First-principles data

ωB97M-V/SMD//B3LYP-D4 run on OH⁻-induced cleavage of the Si-C bond of Si(OH)3-C6H5 in water (cluster model of an as-deposited or plasma-treated low-k film), associative pathway, 3 additional explicit waters, etchant concentration 1 mol/L (remark: this method missed its lab check) finished: electronic energy ΔE of the prereaction complex referenced to the free reactants = -79.7 kJ mol⁻¹, electronic energy of the first transition state (Si-O bond formation) relative to the separated reactants = -38.2 kJ mol⁻¹, electronic energy of the adduct intermediate relative to the separated reactants = -62.2 kJ mol⁻¹, E_elec(TS2, Si–C breaking and H transfer) − E_elec(separated reactants) = 24.7 kJ mol⁻¹, electronic energy of the post-reaction complex with respect to the separated reactants = -172.5 kJ mol⁻¹
r2SCAN on HSE06 geometries run on monoclinic HfO2 (P21/c), Nb on Hf's site next to a vacancy of O, charge -2, spin 1/2, on the O site with 4 Hf at a mean 2.20 Å, about C1 symmetry, nucleus: O with 3 Hf at 2.03 to 2.15 Å, 3.5 Å from the atom with the most spin (remark: in a test radical the isotropic part was over 25% off the all-electron value) finished: a_iso(¹⁷O) = -9.88 MHz, ¹⁷O dipolar hyperfine coupling T (A∥ = a_iso + 2T) = -3.33 MHz
r2SCAN-D4//ωB97X-D3(BJ) run on gas-phase abstraction Rh(cod)Cp + Br → Rh(cyclo[CH2CH2CHCHCH2CHCHCH])Cp + HBr, cod: 1,5-cyclooctadiene (remark: the same calculation in ωB97M-V missed its lab check on transition metals' reaction enthalpies) finished: enthalpy of reaction at 298 K = -13.1 kJ mol⁻¹
r2SCAN+rVV10 run on Mg adatom on Ru(0001), without surface reaction (remark: this method missed its lab check; the program warned about an electronic state) finished: binding energy relative to the free atom (positive = bound) = 2.70 eV
DFT-HSE06 run on gallium on the silicon site near the interface of Si3N4 on polar-face GaN, 2.8 Å into the amorphous Si3N4 from interface 2, the N face, (000-1), of GaN against Si3N4, at a site bonded to 4 N (remark: one site in one model; shallow levels aren't counted) finished: stable defect charge at E_F − E_V = 0, with E_V that of GaN = 0.00 e, stable charge state at the CBM of GaN = -1 e
DD-r2SCAN run on beta-trisilicon tetranitride, Mg(Si)-Mg(Si) complex, charge-state-specific ground-state geometry (remark: the pair may not be bound; the supercell may bias an open shell's anisotropy; not checked against measurements) finished: slope of defect formation energy vs. (001) biaxial tensile strain, charge state -3, Fermi level at VBM = -457 meV/%, strain derivative of the defect formation energy for uniaxial stress along [100] (tensile strain positive), charge state -3, E_F at the VBM, minimum over defect orientations = -203 meV/%, maximum strain derivative of the defect formation energy over orientations, uniaxial tension along [100], charge state -3, Fermi level at the VBM = -86 meV/%
DD-PBE0 run on interstitial O in amorphous In-Ga-Zn-O with an In:Ga:Zn atomic ratio of 1:4:1, site hosting a peroxide (O–O) dimer at q = 0, O neighbours Ga at 1.92, 1.95 Å, partner O neighbours Ga at 2.03 Å and Zn at 2.06 Å, n-type limit with E_F at the CBM, O chemical potential from ½O2 (remark: a learned potential made the glass; not checked against measurements, and a related check on crystals missed; a single hole may be bound too weakly; one site in one model; includes a lasting rearrangement of the glass) finished: defect formation energy E^f[X^q] for q = -1 = -0.54 eV
DFT-r2SCAN run on amorphous In-Ga-Zn-O (In:Ga:Zn = 4:1:1), In atom (bonded to 5 O; 2.63 Å from the defect) at an O vacancy (charge +2; the missing O was bonded to 2 In and 1 Ga; nearest metals In at 2.5 Å, Ga at 2.6 Å, In at 2.6 Å, In at 3.2 Å and In at 3.5 Å) (remark: not checked against measurements; a learned potential made the glass; without the cell's charged background, about 0.2 eV higher per unit of positive charge; with the core hole its sign may differ) finished: In 1s binding energy shift in the initial-state approximation, relative to the In mean in the pristine film = 0.26 eV, defect-induced initial-state shift in the In 1s binding energy of the same atom = 0.22 eV
DD-PBE0 on HSE06 geometries run on C (Fd-3m), Cr on C's site, charge -1, spin 1/2, about D2d symmetry, nucleus: Cr with 12 C at 1.78 to 2.57 Å, part of the defect and with the most spin (remark: transition-metal guests' couplings missed their lab check; the orbital term is left out, and may be large) finished: anisotropic hyperfine constant b of ⁵³Cr (A∥ = a + 2b) = -23.0 MHz
TASK run on Si substituting for C close to the interface between SiO2 and 4H-SiC(11-20), 4-fold Si-coordinated site in 4H-SiC, 3.8 Å away from interface 1 (remark: one site in one model; shallow levels aren't counted) finished: most stable defect charge state at the valence-band edge of 4H-SiC = 1 e, stable charge q for a Fermi energy at the 4H-SiC conduction-band edge = 0.00 e
r2SCAN+rVV10 run on Ta(110) with 3.3 Cl per nm² on its terrace, etch step *TaCl2 + *Cl → TaCl3(g) (the Ta is an adatom, and takes Cl from the terrace), 1.23 nm² cell (remark: not checked against measurements; a higher saddle may lie on the way; other bonds change too) finished: activation energy = 0.59 eV, energy barrier of the back reaction from the adsorbed products = 0.39 eV, overall activation energy with desorption included, taken as the largest climb from any state to a later one = 5.50 eV
r2SCAN+rVV10 run on clean Co(0001) surface, surface Co atom (bonded to H and 9 Co; level with the adsorbate-free surface's top heavy atom; one of 2 alike) beside reacted SiH3Cl (split into ClH2Si (on Co) and H (on Co)), surface concentration Γ = 1.19 nm⁻² (remark: other products may be lower) finished: Co–H bond length = 1.76 Å, shortest Co–Co bond length = 2.41 Å, longest Co–Co bond length = 2.47 Å
PBEsol on HSE06 geometries run on MgO (magnesium monoxide), Na(Mg)-Vac(Mg) complex, 0 charge state, S = 3/2, symmetry close to Cs finished: net unpaired spin on all magnesium atoms combined = -0.03 electrons, net unpaired spin on all sodium atoms combined = 0.00 electrons, net unpaired spin on all oxygen atoms combined = 3.03 electrons
DFT-r2SCAN run on RhSi (rhodium monosilicide) (#62), vacancy-mediated migration of Ag, Rh-site species + V_Rh pair, cell setting b < a < c, chemical-potential range cut off by elemental precipitation or spontaneous vacancies, stability against other compounds not imposed (remark: this method missed its lab check; an upper bound; diffusion in real samples may be far faster) finished: activation energy of diffusion with equilibrium vacancies, Rh-rich = 5.78 eV, activation energy of diffusion with equilibrium vacancies, Si-rich = 4.09 eV
PBEsol on r2SCAN geometries run on HfB2 (hafnium diboride) (#191), vacancy-mediated migration of Sc, on the Hf sublattice, in a pair with one Hf vacancy (remark: the same calculation in r2SCAN missed its lab check; may not be converged with the cell's size) finished: Q at fixed vacancy concentration = 6.75 eV
PBEsol on HSE06 geometries run on ZnO (zinc monoxide), Ag(Zn)-N(O) complex, charge 0, spin 1, about C1 symmetry, nucleus: Zn with 3 O at 1.95 to 1.98 Å and 1 N at 1.97 Å, 1.97 Å from the atom with the most spin (remark: the ground state is unsure; the isotropic part lacks core polarization) finished: isotropic part of the zinc-67 hyperfine coupling = -9.94 MHz, ⁶⁷Zn anisotropic hyperfine constant b (A∥ = a + 2b) = 1.54 MHz
a collision-limit estimate on ωB97M(2)//PBE0-D3(BJ) run on gas-phase reaction Hf(OH)(OMe)3 → Hf(OMe)3 + OH (remark: not checked against measurements) finished: log10 of the upper-bound first-order rate constant (s⁻¹) in the high-pressure limit at 200 °C = -41.4, log10 of the upper-bound first-order rate constant (s⁻¹) in the high-pressure limit at 300 °C = -31.1, log10 of the upper-bound first-order rate constant (s⁻¹) in the high-pressure limit at 400 °C = -23.8
PBE0-D3(BJ)/SMD//B3LYP-D4 with no outer waters run on C3H4N2 binding to [Pt(C3H4N2)(H2O)3]²⁺ in water (giving [Pt(C3H4N2)2(H2O)2]²⁺ + H2O), ligand, in any protonation state: pyrazole (remark: the same calculation in ωB97M-V/SMD missed its lab check; the method's mean absolute error on like measurements is 10.0 log units) finished: decadic logarithm of the complexation constant at 25 °C = 14.0
harmonic transition-state theory on rev-vdW-DF2 run on reaction NiCp(NO)* → Ni(Cp)* + NO* on Al/Ni-terminated NiAl(110) precovered with 6.4 CH3 per nm², cell cross-section 0.94 nm^2 (remark: this method missed its lab check on clean surfaces' barriers; the saddle has no imaginary mode on a rigid slab; may be too fast, as any rise to the separated fragments isn't counted) finished: lg(k_fwd/s⁻¹) at 200 °C = 4.6, lg(k_fwd/s⁻¹) at 300 °C = 6.1, lg(k_fwd/s⁻¹) at 400 °C = 7.1, log10(reaction probability per collision from the gas) at 300 °C, site blocking by the layer ignored = 0.0
DFT (LDA) run on Pca2_1 HfO2:(Al,Sc) with 3.12% Al and 3.12% Sc on the cation sublattice and 1.56% charge-compensating V_O on the O sublattice, cell and ions relaxed to zero stress, single Hf30AlScO63 SQS cell, single-domain state, 1 along the long axis, 3 along P measured from the fluorite phase (remark: not checked against measurements) finished: piezoelectric tensor component e33 = -1.58 C/m², piezoelectric tensor component e31 = -1.06 C/m², piezoelectric tensor component e32 = -1.23 C/m², piezoelectric tensor component e15 = -0.07 C/m², piezoelectric tensor component e24 = 0.66 C/m²
DFT-r2SCAN run on interstitial Ir atom in low-density a-SiO2, q = 0, ensemble mean over amorphous models, lowest-energy site in each (remark: not checked against measurements; the glass is a bond-switching model) finished: solution energy relative to bulk Ir = 4.57 eV, solution energy relative to a free Ir atom = -2.54 eV
ωB97M-V/SMD//B3LYP-D4 run on the aqueous oxidation of the Ge-H bond of Ge(GeH3)3-H (a cluster model of germanium) by peracetic acid with HF, 3 further explicit waters, etchant at 1 mol/L, its parts already together, one-step oxidation (remark: this method missed its lab check; B3LYP-D4 and ωB97M-V disagree, so the saddle may be misplaced; probably too high, as this functional overestimates saddles with a long O-O bond; ωB97M-V's barriers for Ge and SiGe are far above those from measured etch rates) finished: ΔG‡ component at 25 °C from the electronic energy in vacuum = 89.7 kJ mol⁻¹, implicit solvation contribution to the free energy barrier at 25 °C = -19.3 kJ mol⁻¹, zero-point component ΔE_ZPE of the Gibbs activation energy at 25 °C = -4.8 kJ mol⁻¹, thermal enthalpy component of the free energy barrier at 25 °C = 3.6 kJ mol⁻¹, entropy term (-TΔS) of the free energy barrier at 25 °C = 47.6 kJ mol⁻¹
ωB97M-V/SMD//B3LYP-D4 run on 2nd intermediate of Si-O scission in SiO2 wet etching (etchant HF, water solvent, cluster model Si(OH)2F-OSi(OH)3), 4 further explicit waters, etchant at 1 mol/L, associative path; at this point: adduct finished: Wiberg bond index of the Si–O bond to the leaving group = 0.39, IAO atomic charge at the Si centre = 1.99 e, IAO charge on the leaving O = -0.86 e
PBEsol ΔSCF on r2SCAN+rVV10 geometries run on bare 4H-SiC(11-20), C atom (bonded to 2 C and N, and to C of the surface) of intact adsorbed aniline, coverage 0.93 per nm² finished: C 1s binding energy (referenced to the vacuum level of the adsorbate-free surface, calibrated to one measured line) = 292.10 eV, C 1s CLS relative to the substrate component = 3.99 eV